formula	system	theory	remark	result
polar orthorhombic (Pca21) ZrO2 with Y on 3.12% of the cation sites and Nb on 3.12% of the cation sites	stress-free, one quasi-random Zr30YNbO64 cell, single domain, axis 1 the long one and 3 along the polarization as counted from fluorite	r2SCAN+rVV10	not checked against measurements	piezoelectric strain constant d33 -2.7 pm/V; piezoelectric strain constant d31 -3.0 pm/V; piezoelectric strain constant d32 -3.1 pm/V; piezoelectric strain constant d15 -3.0 pm/V; piezoelectric strain constant d24 8.8 pm/V; piezoelectric strain coefficient d33,f of a laterally clamped film, along c -4.63 pm/V
ZnO (wurtzite), Na content 8.33% and In content 8.33% of cation sites	zero stress, one Zn40Na4In4O48 special quasirandom structure (SQS), single-domain	r²SCAN	the same calculation in r2SCAN+rVV10 missed its lab check	piezoelectric strain constant d33 16.7 pm/V; piezoelectric strain constant d31 -7.7 pm/V; piezoelectric strain constant d15 -13.8 pm/V; piezoelectric strain coefficient d33,f of a laterally clamped film, along c 7.82 pm/V
wurtzite GaN with Li on 8.33% of the cation sites and P on 8.33% of the cation sites	stress-free, one quasi-random Ga40Li4P4N48 cell, single domain	GGA-PBEsol	the same calculation in r2SCAN+rVV10 missed its lab check; functionals disagree widely	piezoelectric strain constant d33 2.3 pm/V; piezoelectric strain coefficient d33,f of a laterally clamped film, along c 1.49 pm/V
wurtzite AlN with Zn on 25% of the cation sites and Hf on 25% of the cation sites	stress-free, one quasi-random Al24Zn12Hf12N48 cell, single domain	DFT-LDA	the same calculation in r2SCAN+rVV10 missed its lab check	piezoelectric strain constant d33 31.5 pm/V; piezoelectric strain constant d31 -11.2 pm/V; piezoelectric strain constant d15 -3.6 pm/V; piezoelectric strain coefficient d33,f of a laterally clamped film, along c 16.11 pm/V
GaN (wurtzite), Mg content 4.17% and Ge content 4.17% of cation sites	zero stress, one Ga44Mg2Ge2N48 special quasirandom structure (SQS), single-domain	r²SCAN	the same calculation in r2SCAN+rVV10 missed its lab check	piezoelectric strain constant d33 2.6 pm/V; piezoelectric strain constant d31 -1.4 pm/V; piezoelectric strain constant d15 -3.0 pm/V; piezoelectric strain coefficient d33,f of a laterally clamped film, along c 1.94 pm/V
wurtzite GaN with Nd on 16.7% of the cation sites	stress-free, one quasi-random Ga40Nd8N48 cell, single domain	DFT-LDA	the same calculation in r2SCAN+rVV10 missed its lab check	piezoelectric strain constant d33 6.3 pm/V; piezoelectric strain constant d31 -3.2 pm/V; piezoelectric strain constant d15 -6.1 pm/V; piezoelectric strain coefficient d33,f of a laterally clamped film, along c 3.87 pm/V
polar orthorhombic (Pca21) Hf0.5Zr0.5O2 with uncompensated vacancies on 1.56% of the O sites	stress-free, one quasi-random Hf16Zr16O63 cell, single domain, axis 1 the long one and 3 along the polarization as counted from fluorite	GGA-PBEsol	not checked against measurements	piezoelectric strain constant d33 -3.1 pm/V; piezoelectric strain constant d31 -2.0 pm/V; piezoelectric strain constant d32 -2.3 pm/V; piezoelectric strain constant d15 -2.5 pm/V; piezoelectric strain constant d24 8.4 pm/V; piezoelectric strain coefficient d33,f of a laterally clamped film, along c -4.49 pm/V
wurtzite GaN with Mg on 16.7% of the cation sites and Nb on 8.33% of the cation sites	stress-free, one quasi-random Ga36Mg8Nb4N48 cell, single domain	r2SCAN+rVV10	this method missed its lab check	piezoelectric strain constant d33 4.9 pm/V; piezoelectric strain constant d31 -2.1 pm/V; piezoelectric strain constant d15 -3.3 pm/V; piezoelectric strain coefficient d33,f of a laterally clamped film, along c 3.48 pm/V
In,Nb-codoped polar orthorhombic Hf0.5Zr0.5O2 (Pca2₁) with 12.5% In and 12.5% Nb on the cation sites	at zero stress, single quasirandom Hf12Zr12In4Nb4O64 supercell without domain walls, tensor axes: 1 long axis, 3 along P (P = 0 in fluorite)	DFT-LDA	not checked against measurements	piezoelectric strain constant d33 -3.1 pm/V; piezoelectric strain constant d31 -3.7 pm/V; piezoelectric strain constant d32 -1.8 pm/V; piezoelectric strain constant d15 -3.2 pm/V; piezoelectric strain constant d24 8.6 pm/V; piezoelectric strain coefficient d33,f of a laterally clamped film, along c -4.88 pm/V
wurtzite Al0.75Sc0.25N with Mg on 8.33% of the cation sites and Ti on 8.33% of the cation sites	stress-free, one quasi-random Al28Sc12Ti4Mg4N48 cell, single domain	GGA-PBEsol	the same calculation in r2SCAN+rVV10 missed its lab check	piezoelectric strain constant d33 34.9 pm/V; piezoelectric strain constant d31 -12.2 pm/V; piezoelectric strain constant d15 -2.4 pm/V; piezoelectric strain coefficient d33,f of a laterally clamped film, along c 16.30 pm/V
GaN (wurtzite), Zn content 8.33% and Ta content 4.17% of cation sites	zero stress, one Ga42Zn4Ta2N48 special quasirandom structure (SQS), single-domain	HSE	the same calculation in r2SCAN+rVV10 missed its lab check	piezoelectric strain constant d33 3.1 pm/V; piezoelectric strain constant d31 -1.5 pm/V; piezoelectric strain constant d15 -2.9 pm/V; piezoelectric strain coefficient d33,f of a laterally clamped film, along c 2.25 pm/V
wurtzite GaN with Mg on 6.25% of the cation sites and compensating vacancies on 2.08% of the N sites	stress-free, one quasi-random Ga45Mg3N47 cell, single domain	HSE	the same calculation in r2SCAN+rVV10 missed its lab check	piezoelectric strain constant d33 3.1 pm/V; piezoelectric strain constant d31 -1.6 pm/V; piezoelectric strain constant d15 -3.3 pm/V; piezoelectric strain coefficient d33,f of a laterally clamped film, along c 2.29 pm/V
Lu,Ta-codoped polar orthorhombic ZrO2 (Pca2₁) with 6.25% Lu and 6.25% Ta on the cation sites	at zero stress, single quasirandom Zr28Lu2Ta2O64 supercell without domain walls, tensor axes: 1 long axis, 3 along P (P = 0 in fluorite)	r²SCAN	not checked against measurements	piezoelectric strain constant d33 -1.9 pm/V; piezoelectric strain constant d31 -4.3 pm/V; piezoelectric strain constant d32 -2.7 pm/V; piezoelectric strain constant d15 -3.8 pm/V; piezoelectric strain constant d24 8.9 pm/V; piezoelectric strain coefficient d33,f of a laterally clamped film, along c -3.93 pm/V
polar o-ZrO2 with 25% of the cations replaced by Ti	at zero stress, single quasirandom Zr24Ti8O64 supercell without domain walls, tensor axes: 1 long axis, 3 along P (P = 0 in fluorite)	r2SCAN+rVV10	not checked against measurements; uncertain, as one strain is very soft; functionals disagree widely	piezoelectric strain constant d33 -14.2 pm/V
polar orthorhombic (Pca21) ZrO2 with La on 3.12% of the cation sites, Ga on 3.12% of the cation sites and compensating vacancies on 1.56% of the O sites	stress-free, one quasi-random Zr30LaGaO63 cell, single domain, axis 1 the long one and 3 along the polarization as counted from fluorite	GGA-PBEsol	not checked against measurements	piezoelectric strain constant d33 -3.3 pm/V; piezoelectric strain constant d31 -1.7 pm/V; piezoelectric strain constant d32 -4.0 pm/V; piezoelectric strain constant d15 -2.4 pm/V; piezoelectric strain constant d24 8.0 pm/V; piezoelectric strain coefficient d33,f of a laterally clamped film, along c -5.12 pm/V
GaN (wurtzite), Zn content 8.33% and Nb content 4.17% of cation sites	zero stress, one Ga42Zn4Nb2N48 special quasirandom structure (SQS), single-domain	HSE	the same calculation in r2SCAN+rVV10 missed its lab check	piezoelectric strain constant d33 3.1 pm/V; piezoelectric strain constant d31 -1.5 pm/V; piezoelectric strain constant d15 -2.9 pm/V; piezoelectric strain coefficient d33,f of a laterally clamped film, along c 2.25 pm/V
boron-doped wurtzite AlN (8.33% of cation sites) with dopants only in alternate basal planes	unstrained single-domain Al44B4N48 supercell	HSE	the same calculation in r2SCAN+rVV10 missed its lab check	piezoelectric strain constant d33 4.9 pm/V; piezoelectric strain constant d31 -2.0 pm/V; piezoelectric strain constant d15 -1.8 pm/V; piezoelectric strain coefficient d33,f of a laterally clamped film, along c 3.78 pm/V
GaN (wurtzite), Be content 25% and Si content 25% of cation sites	zero stress, one Ga24Be12Si12N48 special quasirandom structure (SQS), single-domain	GGA-PBEsol	the same calculation in r2SCAN+rVV10 missed its lab check	piezoelectric strain constant d33 1.9 pm/V; piezoelectric strain constant d31 -0.9 pm/V; piezoelectric strain constant d15 -1.6 pm/V; piezoelectric strain coefficient d33,f of a laterally clamped film, along c 1.48 pm/V
wurtzite GaN with Mg on 4.17% of the cation sites and Ta on 2.08% of the cation sites	stress-free, one quasi-random Ga45Mg2TaN48 cell, single domain	r²SCAN	the same calculation in r2SCAN+rVV10 missed its lab check	piezoelectric strain constant d33 2.9 pm/V; piezoelectric strain constant d31 -1.4 pm/V; piezoelectric strain constant d15 -2.9 pm/V; piezoelectric strain coefficient d33,f of a laterally clamped film, along c 2.12 pm/V
polar o-Hf0.5Zr0.5O2 with 12.5% of the cations replaced by La and 3.12% of the O sites left vacant as compensation	at zero stress, single quasirandom Hf14Zr14La4O62 supercell without domain walls, tensor axes: 1 long axis, 3 along P (P = 0 in fluorite)	r2SCAN+rVV10	not checked against measurements; functionals disagree widely	piezoelectric strain constant d33 4.5 pm/V; piezoelectric strain coefficient d33,f of a laterally clamped film, along c 0.37 pm/V
polar o-ZrO2 with 9.38% of the cations replaced by Ge	at zero stress, single quasirandom Zr29Ge3O64 supercell without domain walls, tensor axes: 1 long axis, 3 along P (P = 0 in fluorite)	GGA-PBEsol	not checked against measurements; uncertain, as one strain is very soft	piezoelectric strain constant d33 -2.4 pm/V; piezoelectric strain constant d31 -5.3 pm/V; piezoelectric strain constant d32 -3.1 pm/V; piezoelectric strain constant d15 -9.9 pm/V; piezoelectric strain constant d24 20.7 pm/V
indium-doped wurtzite ZnO (4.17% of the cation sites) with 2.08% compensating cation vacancies	zero stress, one Zn45In2O48 special quasirandom structure (SQS), single-domain	r2SCAN+rVV10	this method missed its lab check	piezoelectric strain constant d33 21.4 pm/V; piezoelectric strain constant d31 -8.8 pm/V; piezoelectric strain constant d15 -14.6 pm/V; piezoelectric strain coefficient d33,f of a laterally clamped film, along c 10.99 pm/V
wurtzite Al0.67Sc0.33N:Be (6.25% of cation sites) with compensating N vacancies (2.08% of N sites)	zero stress, one Al29Sc16Be3N47 special quasirandom structure (SQS), single-domain	r²SCAN	the same calculation in r2SCAN+rVV10 missed its lab check	piezoelectric strain constant d33 20.7 pm/V; piezoelectric strain constant d31 -7.5 pm/V; piezoelectric strain constant d15 -2.9 pm/V; piezoelectric strain coefficient d33,f of a laterally clamped film, along c 11.89 pm/V
GaN (wurtzite), Mg content 6.25% and Mo content 2.08% of cation sites	zero stress, one Ga44Mg3MoN48 special quasirandom structure (SQS), single-domain	r2SCAN+rVV10	this method missed its lab check	piezoelectric strain constant d33 3.2 pm/V; piezoelectric strain constant d31 -1.6 pm/V; piezoelectric strain constant d15 -3.2 pm/V; piezoelectric strain coefficient d33,f of a laterally clamped film, along c 2.37 pm/V